DFT results

Within AM05, GaAl<sub>2</sub>BN<sub>4</sub> (Aem2, #39) (remark: doubtful: it includes the strain energy of another functional's geometry) is found to have a relative energy E<sub>rel</sub> (reference: I-4 ordering) of 0.862 meV atom⁻¹.
Within SevenNet-0+D3(BJ) (machine-learned potential), zinc indium selenide (ZnIn<sub>2</sub>Se<sub>4</sub>) (Fmm2, #42) is found to have a relative energy E<sub>rel</sub> (reference: I-4 ordering) of -2.049 meV atom⁻¹.
In<sub>2</sub>GaAlN<sub>4</sub> (Aem2, #39) was studied in GFN1-xTB (tight binding), where its relative energy E<sub>rel</sub> (reference: I-4 ordering) equals 8.082 meV atom⁻¹.
Within PET-OMat-S (machine-learned potential), LiCuGa<sub>2</sub>S<sub>4</sub> (Ama2, #40) is found to have a relative energy E<sub>rel</sub> (reference: I-4 ordering) of 53.84 meV atom⁻¹.
Within GGA-PBEsol, Cd<sub>2</sub>MgZnTe<sub>4</sub> (Aem2, #39) (remark: doubtful: it includes the strain energy of another functional's geometry) is found to have a relative energy E<sub>rel</sub> (reference: I-4 ordering) of 2.646 meV atom⁻¹.
SrCaZrTiO<sub>6</sub> (P4/n, #85) was studied in AM05 (remark: doubtful: it includes the strain energy of another functional's geometry), where its relative energy E<sub>rel</sub> (reference: I-4 ordering) equals 2.795 meV atom⁻¹.